Computed values

r²SCAN-D4//ωB97X-D3(BJ) predicts that gaseous SiCl2(NHtBu) (name: (tert-butylamido)dichlorosilicon) (remark: not checked against measurements) has a vertical IE of 7.92 eV, an adiabatic ionisation potential (AIP) of 6.74 eV, a vertical electron affinity of 0.97 eV, an adiabatic electron affinity of 2.01 eV and a negative-ion vertical detachment energy of 2.93 eV.
r²SCAN-D4//ωB97X-D3(BJ) predicts that gaseous CoF2 (name: cobalt difluoride) (remark: not checked against measurements) has a vertical IE of 10.70 eV, an adiabatic ionisation potential (AIP) of 10.52 eV, a vertical electron affinity of 2.09 eV, an adiabatic electron affinity of 2.10 eV and a negative-ion vertical detachment energy of 2.26 eV.